When one Pd atom on free-standing monolayer h-BN with a six-atom hole (one ring) whose 6 rim atoms each carry one H (where it lands, in a periodic sheet of 72 atoms) is calculated with HSE06+rVV10 on r2SCAN+rVV10 geometries, the HOMO level, with the atom-side vacuum level as zero is -5.50 eV and the lowest unoccupied level relative to vacuum on the atom side is -1.65 eV.
When single Ir atom on S-deficient freestanding monolayer 1H-WS2, two neighbouring S atoms removed from the top surface (where it lands from above, in a periodic sheet of 79 atoms) is calculated with HSE06+rVV10 on r2SCAN+rVV10 geometries, the HOMO level, with the atom-side vacuum level as zero is -5.77 eV and the lowest unoccupied level relative to vacuum on the atom side is -4.63 eV.